formula & case & functional & remark & standard deviation of the defect formation energy across sites (q = -1) [eV] \\
\hline
interstitial H in amorphous InGaZnO4 of low density (5.53 g/cm³) & Fermi level at the conduction band minimum, against ½H2 & HSE06 (relaxed in HSE06) & a learned potential made the glass; not checked against measurements; some of its traps are shallow in r2SCAN, and may ionise in a larger cell & 0.37 \\